First-principles data

* amorphous Si3N4 with 4.3 NH2 and 4.3 NH per nm², reaction N-H* + Hf(MeCp)2Me2 → N-Hf(MeCp)2Me* + CH4 (Hf(MeCp)2Me2 = dimethylbis(methylcyclopentadienyl)hafnium) at a full inhibitor layer of acetic acid (bound by AcOH + NH2* → C2H3O2* + NH3; 4.3 per nm²), 1.16 nm² cell, gas at 10 Pa: transition-state theory on HSE06-D3(BJ)//r2SCAN+rVV10 (remark: not checked against measurements; its edge-sharing tetrahedra may be unusually reactive; one patch of a glass that a learned potential made; the slab has a lower form; with estimated vibrations) log10 of the rate constant from the adsorbed state in s⁻¹ at 250 °C -14.9
* a-SiO2 with a surface OH coverage of 4.1 per nm², reaction O-[C6H15Si]* + Hf(NMe2)4 → O-Hf(NMe2)3* + [C6H15Si]NMe2 (Hf(NMe2)4 = tetrakis(dimethylamido)hafnium) at a full inhibitor layer of butyl(dimethylamino)dimethylsilane (bound by SiMe2(nBu)(NMe2) + H* → SiC6H15* + C2H7N; 2.1 per nm²), less one molecule per cell,, 1.45 nm² cell, gas at 10 Pa: transition-state theory on rev-vdW-DF2//r2SCAN+rVV10 (remark: not checked against measurements; an unconfirmed saddle; one patch of a glass that a learned potential made; the slab has a lower form; with estimated vibrations) log10 of the rate constant from the adsorbed state in s⁻¹ at 250 °C -10.7